Calculated properties

adsorbed cyclo-C(CH₂CH₃)CH₂CH₂CHCH on the (100) surface of rhodium
functional: r²SCAN+rVV10//rev-vdW-DF2
remark: the same calculation in rev-vdW-DF2 missed its lab check
formation energy relative to CH₄(g) and H₂(g): 4.81 eV

Al(C2H5)(acac) adsorbed on Al/Cu-terminated θ-CuAl2(101), acac: acetylacetonate
functional: r²SCAN+rVV10//rev-vdW-DF2
remark: the same calculation in rev-vdW-DF2 missed its lab check
ΔE_form (ref. Al(s), CH₄(g), H₂O(g), H₂(g)): 4.15 eV